Calculated properties

transition-state theory on rev-vdW-DF2//r²SCAN+rVV10 gives the etch step (*O)2SiF(OH) + HF(g) + HF(g) → (*O)SiF2(OH) + *OH + HF(g) (HF breaking the Si-O back bond, with a second HF as the proton's relay) on hydroxylated α-quartz SiO2(0001) surface with a geminal silanol density of 9.7 OH/nm² (surface area of 1.44 nm² per cell) (remark: r2SCAN+rVV10 missed its lab check on barriers; a higher saddle may lie on the way; the saddle may be that of another motion) a log10(k/s⁻¹) from the adsorbed state at 25 °C of -16.4, a log10(k/s⁻¹) from the adsorbed state at 250 °C of -4.2 and a log10(k/s⁻¹) from the adsorbed state at 600 °C of 2.3.
transition-state theory on HSE06-D3(BJ)//r²SCAN+rVV10 predicts that the reaction SiH4(g) → SiH3* + H* (dissociative adsorption) at two neighbouring atoms of a step's edge (bare Si and bare Si) on otherwise H-passivated Si(001)-2×1 surface with non-rebonded SB steps (A = 4.73 nm² per surface cell) (remark: r2SCAN+rVV10 missed its lab check on barriers; a spin crossing wasn't calculated) has a log10(k/s⁻¹) from the adsorbed state at 800 °C of 10.2.